Calculated properties

Calculations on H4MnO2BrCl [Cm] with revTPSS (remark: not the ground state; doubtful: it includes the strain energy of another functional's geometry) yield an alloy formation enthalpy from the C2/m parent compounds H4MnO2Cl2 and H4MnO2Br2 of 2.583 meV per atom.